## Zr5HfN6 (space group P-1), lead dopant on a zirconium site (Pb_Zr) (site 2 of 3), 1 out of 10
PBEsol results
N(E) within ~0.4 eV of E_F: 0.301 states/eV per atom

## Ti2Hf2CN3 (space group R3m)
PBEsol results
N(E) within ~0.4 eV of E_F: 0.339 states/eV per atom

## WSiC2 (space group R3m)
r2SCAN+SOC results
N(E) within ~0.4 eV of E_F: 0.365 states/eV per atom

## Zr2HfN3 (space group P2_1/m)
PBE results
N(E) within ~0.4 eV of E_F: 0.312 states/eV per atom